DFT results

| formula | case | method | remark | result |
|---|---|---|---|---|
| bimolecular gas-phase insertion step SiH2 + Ti(CH3)Cl3 → Ti(SiH2CH3)Cl3 | - | PW6B95-D3(BJ)//ωB97X-D3(BJ) | the same calculation in ωB97M-V missed its lab check on activation energies | enthalpy barrier at 298 K with respect to the free reactants on the singlet potential energy surface -9.6 kJ/mol |
| the gas-phase ligand exchange SiH(CH3)3 + AlCl3 → SiHCl(CH3)2 + Al(CH3)Cl2 | - | CCSD(T)//ωB97X-D3(BJ) | not checked against measurements | enthalpy barrier at 298 K with respect to the free reactants on the singlet potential energy surface 118.7 kJ/mol |
| gas-phase abstraction WH2Cp2 + CH3 → WHCp2 + CH4 | - | PW6B95-D3(BJ)//ωB97X-D3(BJ) | the same calculation in ωB97M-V missed its lab check on activation energies; strong spin-orbit coupling is left out | enthalpy barrier at 298 K with respect to the free reactants on the doublet potential energy surface 3.2 kJ/mol |
| protonolysis reaction SiH2Cl2(g) + CH3OH(g) → SiH2ClOCH3(g) + HCl(g) | - | CCSD(T)//ωB97X-D3(BJ) | the same calculation in ωB97M-V missed its lab check on activation energies; part of the path wasn't followed, so the barrier may be higher | enthalpy barrier at 298 K with respect to the free reactants on the singlet potential energy surface 40.2 kJ/mol |
| gas-phase reaction WBr5 + H2 → WHBr4 + HBr | - | ωB97M(2)//ωB97M-V | not checked against measurements; spin-orbit coupling is treated only roughly | ΔH‡ (298 K), one step, relative to separated reactants 93.1 kJ/mol |
| protonolysis reaction Si(CH3)4(g) + HCOOH(g) → Si(CH3)3(OCHO)(g) + CH4(g) | - | ωB97M-V//ωB97X-D3(BJ) | this method missed its lab check on activation energies | enthalpy barrier at 298 K with respect to the free reactants on the singlet potential energy surface 165.4 kJ/mol |
| the gas-phase oxygen transfer WO2Cl2 + CO → WOCl2 + CO2 | - | PBE0-D3(BJ)//ωB97X-D3(BJ) | the same calculation in ωB97M-V missed its lab check on activation energies; the saddle lies below the separated products; strong spin-orbit coupling is left out | enthalpy barrier at 298 K with respect to the free reactants on the singlet potential energy surface 80.2 kJ/mol |
| gas-phase oxidative addition Ru(chd)(CO)2 + SiH2Cl2 → Ru(SiH2Cl)(chd)Cl(CO)2 | chd: 1,3-cyclohexadiene | PW6B95-D3(BJ)//ωB97X-D3(BJ) | the same calculation in ωB97M-V missed its lab check on activation energies; part of the path wasn't followed, so the barrier may be higher | enthalpy barrier at 298 K with respect to the free reactants on the singlet potential energy surface -17.0 kJ/mol |
| gas-phase reaction SiCl(CH3)3 + Si(OOH)(OSiH3)3 → Si(CH3)3(OOSi(OSiH3)3) + HCl | second reactant: a molecular model of a hydroperoxide; surface modeled: silica | r²SCAN-D4//ωB97X-D3(BJ) | not checked against measurements | enthalpy barrier at 298 K with respect to the free reactants on the singlet potential energy surface 93.7 kJ/mol |
| the gas-phase reaction CH3C(O)OH + Si(OCH3)(OSiH3)3 → Si(OH)(OSiH3)3 + CH3OC(CH3)O | second reactant: a molecular model of a methoxy group; surface modeled: silica | ωB97M-V//ωB97X-D3(BJ) | not checked against measurements | enthalpy barrier at 298 K with respect to the free reactants on the singlet potential energy surface 238.4 kJ/mol |
| gas-phase reaction SiH3(NiPr2) → SiH(NiPr2) + H2 | - | CCSD(T)//PBE0-D3(BJ) | the same calculation in ωB97M-V missed its lab check | single-step enthalpy barrier at 298 K 252.6 kJ/mol |
| gas-phase reaction Al(N(CH3)2)2(hfac) → Al(CH3NCH2)(hfac) + HN(CH3)2 | hfac: hexafluoroacetylacetonate | rev-vdW-DF2//PBE0-D3(BJ) | the same calculation in ωB97M-V missed its lab check on main-group barriers; the saddle lies below the separated products | single-step activation enthalpy at 298 K 200.5 kJ/mol |
| gas-phase reaction RuO4 + Si(OH)(NH2)3 → RuO3(OSi(NH2)3)(OH) | second reactant: a molecular model of a silanol on nitride; surface modeled: silicon nitride | r²SCAN-D4//ωB97X-D3(BJ) | not checked against measurements | enthalpy barrier at 298 K with respect to the free reactants on the singlet potential energy surface 90.5 kJ/mol |
| protonolysis reaction WO2Cl2(g) + HI(g) → WO2ClI(g) + HCl(g) | - | PBE0-D3(BJ)//ωB97X-D3(BJ) | the same calculation in ωB97M-V missed its lab check on activation energies | enthalpy barrier at 298 K with respect to the free reactants on the singlet potential energy surface 46.6 kJ/mol |
| gas-phase reaction Hf(MeCp)2(CH3)2 + SiH3OH → Hf(OSiH3)(MeCp)2(CH3) + CH4 | second reactant: a molecular model of a lone silanol, in its smallest model; surface modeled: silica | PW6B95-D3(BJ)//ωB97X-D3(BJ) | not checked against measurements | enthalpy barrier at 298 K with respect to the free reactants on the singlet potential energy surface 2.5 kJ/mol |
| the gas-phase reaction GaH2(NHMe) → GaH3 + HN=CH2 | - | CCSD(T)//PBE0-D3(BJ) | not checked against measurements | single-step enthalpy barrier at 298 K 161.8 kJ/mol |
| gas-phase reaction AlH2(NHMe) → AlH + MeNH2 | - | ωB97M(2)//PBE0-D3(BJ) | not checked against measurements; the program warned about an electronic state | single-step enthalpy barrier at 298 K 289.8 kJ/mol |
| homogeneous gas reaction ZrCl4 + SiH3 → ZrCl3 + SiH3Cl (abstraction route) | - | PBE0-D3(BJ)//ωB97X-D3(BJ) | the same calculation in ωB97M-V missed its lab check on activation energies; the saddle lies below the separated products | enthalpy barrier at 298 K with respect to the free reactants on the doublet potential energy surface 3.4 kJ/mol |
| gas-phase reaction Ta(NtBu)H(NMe2)2 → Ta(NtBu)(NMe2) + HNMe2 | - | CCSD(T)//PBE0-D3(BJ) | not checked against measurements; the saddle lies below the separated products | single-step enthalpy barrier at 298 K 232.2 kJ/mol |
| gas-phase reaction Ir(MeCp)(chd) → IrH(chd) + cyclo[C(CH2)CHCHCHCH] | chd: 1,3-cyclohexadiene | ωB97M-V//PBE0-D3(BJ) | this method missed its lab check on main-group barriers; the saddle lies below the separated products; a bond opens before this saddle, over an unknown barrier | single-step activation enthalpy at 298 K 213.6 kJ/mol |
| gas-phase reaction AlH2(MeCp) → AlH3 + cyclo[C(CH2)CHCHCHCH] | - | r²SCAN+rVV10//PBE0-D3(BJ) | the same calculation in ωB97M-V missed its lab check on main-group barriers; the saddle lies below the separated products; a bond opens before this saddle, over an unknown barrier | single-step activation enthalpy at 298 K 178.4 kJ/mol |
| gas-phase reaction SiMe3(NC4H8) + NH3 → SiMe2(NH2)(NC4H8) + CH4 | NC4H8: pyrrolidino | CCSD(T)//PBE0-D3(BJ) | not checked against measurements; the barrier from the reactants' complex may be much higher | ΔH‡ (298 K), one step, relative to separated reactants 211.2 kJ/mol |
| gas-phase reaction TeI2 + H2O → TeI(OH) + HI | - | ωB97M(2)//PBE0-D3(BJ) | not checked against measurements; the barrier from the reactants' complex may be much higher | ΔH‡ (298 K), one step, relative to separated reactants 146.1 kJ/mol |
| gas-phase oxidative addition Ru(dmbd)(CO)2 + CH3OH → RuH(CH3O)(dmbd)(CO)2 | dmbd: 2,3-dimethylbutadiene | PBE0-D3(BJ)//ωB97X-D3(BJ) | the same calculation in ωB97M-V missed its lab check on activation energies; part of the path wasn't followed, so the barrier may be higher | enthalpy barrier at 298 K with respect to the free reactants on the singlet potential energy surface 83.5 kJ/mol |
| the gas-phase reaction GaH3 + NH3 → GaH2(NH2) + H2 | - | ωB97M-V//PBE0-D3(BJ) | not checked against measurements; the barrier from the reactants' complex may be much higher | ΔH‡ (298 K), one step, relative to separated reactants 66.0 kJ/mol; ΔG‡ (298 K, 1 bar), one step, relative to separated reactants 106 kJ/mol; ΔG‡ (500 K, 1 bar), one step, relative to separated reactants 133 kJ/mol; ΔG‡ (700 K, 1 bar), one step, relative to separated reactants 159 kJ/mol |
| gas-phase reaction CH3N(CH3)CH2CH2NCH2 → HN(CH3)2 + CH2CHNCH2 | - | ωB97M(2)//PBE0-D3(BJ) | the same calculation in ωB97M-V missed its lab check on main-group barriers | single-step activation enthalpy at 298 K 230.0 kJ/mol |
| gas-phase reaction Y(OiPr)3 + NH3 → Y(NH2)(OiPr)2 + iPrOH | - | CCSD(T)//PBE0-D3(BJ) | not checked against measurements; the saddle lies below the separated products; the reactants first form a complex; the barrier from the reactants' complex may be much higher | ΔH‡ (298 K), one step, relative to separated reactants -32.5 kJ/mol |
| protonolysis reaction NbF5(g) + H2O2(g) → Nb(OOH)F4(g) + HF(g) | - | r²SCAN-D4//ωB97X-D3(BJ) | the same calculation in ωB97M-V missed its lab check on activation energies | enthalpy barrier at 298 K with respect to the free reactants on the singlet potential energy surface 6.0 kJ/mol |
| gas-phase reaction Ni(CH2CHCH2)Cp → Ni + cyclo[CH(CH2CHCH2)CHCHCHCH] | - | rev-vdW-DF2//PBE0-D3(BJ) | the same calculation in ωB97M-V missed its lab check on main-group barriers; the saddle lies below the separated products; the products need a change of spin | single-step activation enthalpy at 298 K 162.9 kJ/mol |
| the gas-phase insertion WH2Cp2 + SiH2 → WH(SiH3)Cp2 | - | r²SCAN-D4//ωB97X-D3(BJ) | the same calculation in ωB97M-V missed its lab check on activation energies | enthalpy barrier at 298 K with respect to the free reactants on the singlet potential energy surface -103.3 kJ/mol |
| gas-phase reaction MoCpEt(CO)3 + H2 → MoCpH(CO)3 + C2H6 | - | ωB97M(2)//PBE0-D3(BJ) | not checked against measurements; oxidative addition wasn't searched | ΔH‡ (298 K), one step, relative to separated reactants 201.2 kJ/mol |
| NbF5 + Si2H6 → NbHF4 + SiH3SiH2F (gas-phase ligand exchange) | - | r²SCAN-D4//ωB97X-D3(BJ) | not checked against measurements | enthalpy barrier at 298 K with respect to the free reactants on the singlet potential energy surface 70.7 kJ/mol |